DFT results

Compound	Case	Method	Remark	Ga 2p3/2 binding energy (referenced to the vacuum level of the adsorbate-free surface, calibrated to one measured line) [eV]
clean GaN(101̄0)	surface Ga atom (bonded to 3 N, and to C of the adsorbate; 0.1 Å above the adsorbate-free surface's top heavy atom) beside intact adsorbed AlMe3, adsorbate coverage of 1.01 per nm²	r2SCAN ΔSCF on r2SCAN+rVV10 geometries	its lab check passed, but had no case like this; partly dissociated, with a bond stretched by over 18%; its calibration, in a metal, may not carry over; at best metastable, as a reacted form is lower	1121.33